Computed values

DFT-HSE06 run on hexagonal Tl₃PO₄ (No. 173) finished: theoretical lowest direct bandgap = 3.76 eV, volumetric mass density = 6.76 g/cm³
DFT-r2SCAN run on monoclinic Zn₂Si₂AsP₃ (111̄) (No. 5) finished: specific surface energy = 0.92 J m-2
DFT-r2SCAN run on Nb2Co (I4/mcm) finished: volume per atom = 15.4 A^3/atom
DFT-r2SCAN run on Sc2Mg2Co (I4/mmm) finished: volumetric mass density = 3.25 g/cm³, E_hull (compound itself excluded from the hull) = -10 meV per atom, cohesive energy per atom = 3.43 eV per atom, density of states at the Fermi energy = 0.28 per eV per atom
DFT-r2SCAN run on Fe3Al (Fm-3m), (110) surface finished: oxygen adsorption energy calculated with the r²SCAN functional = -1.18 eV, nitrogen adsorption energy calculated with the r²SCAN functional = -1.02 eV, E_ads(N) − E_ads(O) (r2SCAN) = 0.16 eV
r²SCAN+rVV10 run on rhombohedral In₂C₃N₆ (011̄2) (No. 167) finished: depth of the conduction band minimum below the vacuum level in semilocal DFT = 4.12 eV, semi-local DFT ionization potential (IP) = 6.76 eV
DFT-HSE06 run on monoclinic Ga₂SrGe₂O₈ (No. 14) finished: theoretical lowest direct bandgap = 5.16 eV, theoretical band gap with SOC = 5.16 eV, volumetric mass density = 4.28 g/cm³, E_hull (compound itself excluded from the hull) = -36 meV per atom
DFT-HSE06 run on PtGe2Si21O48 (C2) finished: theoretical energy band gap = 2.14 eV
DFT-r2SCAN run on antiperovskite CdNi₃N finished: E_f = -0.10 eV per atom
DFT-r2SCAN run on orthorhombic Cu₂Ca₂Ge₃ (No. 63) finished: shear modulus of elasticity = 51 GPa, modulus of elasticity in tension = 124 GPa
DFT-r2SCAN run on hexagonal SnInPt₂ (No. 194) finished: total magnetic moment per atom = 0.00 μ_B/atom
DFT-r2SCAN run on orthorhombic CuSrSb₂ (No. 62) finished: total magnetic moment per atom = 0.00 μ_B/atom
DFT-r2SCAN run on tetragonal Ni₁₂Mn₃W (No. 123) finished: E_f = -0.15 eV per atom
DFT-r2SCAN run on cubic Ru₂ScSb (No. 225) finished: volume per atom = 16.0 A^3/atom
G0W0 from r²SCAN run on orthorhombic SnK₂P₂ (No. 72) finished: theoretical minimum direct gap minus fundamental gap from G0W0, excluding exciton binding = 0.14 eV
DFT-r2SCAN run on BN (F-43m) finished: elongation of the equilibrium crystal shape = 1, particle flatness (Wulff model) = 1, area fraction of the dominant facet family in the Wulff shape = 100 %, weighted surface energy of the Wulff shape = 2.98 J m-2, E_form (5 nm NP) = -1.175 eV per atom, sphericity of the equilibrium crystal shape = 0.905
DFT-r2SCAN run on tetragonal TaNaO₃ finished: volumetric mass density = 7.05 g/cm³, E_hull (compound itself excluded from the hull) = 9 meV per atom, cohesive energy per atom = 6.38 eV per atom; vs experiment: TaNaO3 (Pnma): density = 7.127 g/cm³ (single crystal)
DFT-r2SCAN run on monoclinic IrNi₃Ge₄ (001) (No. 6), spin polarization neglected finished: specific surface energy = 1.62 J m-2
r²SCAN+rVV10 run on AgCuGa2O4 (P-6m2) finished: E_f = -1.51 eV per atom
DFT-HSE06 run on monoclinic Sn₇CrHg₈Ag₁₆Se₈S₂₄ (No. 8) finished: theoretical energy band gap = 0.93 eV
r²SCAN+rVV10 run on tetragonal In₆ScEr (No. 123) finished: compression modulus = 66 GPa
the study of a defect in HSE06 (with r²SCAN's lattice and size correction) run on alpha-Y₂Si₂O₇ (No. 2), substitutional fluorine on the oxygen site finished: donor level below the CBM (HSE06) = 2.03 eV, EA − E_VBM of the defect (HSE06) = 4.52 eV, deepest defect level from the nearest band edge (HSE06) = 2.03 eV
a calculation of effective masses (r²SCAN on HSE06's structure, without spin-orbit coupling) run on orthorhombic MgK₂SiO₄ (No. 29) finished: separation ΔE between the top valence band and the next lower band at the hole band edge = 0.03 eV
DFT-r2SCAN run on hexagonal Sr₉Ge₅ (No. 176) finished: shear modulus of elasticity = 19 GPa, modulus of elasticity in tension = 47 GPa